DFT results

Compound	Theory	Remark	Harmonic-oscillator adsorption free energy at 10 Pa, 200 °C [eV]	Harmonic-oscillator adsorption free energy at 10 Pa, 300 °C [eV]	Harmonic-oscillator adsorption free energy at 10 Pa, 400 °C [eV]
MoF₆_ads on molybdenum (110)	RPBE//rev-vdW-DF2	the same calculation in rev-vdW-DF2 missed its lab check on binding energies; an adsorbed state has a lower form, perhaps behind a barrier	-0.32	-0.09	0.13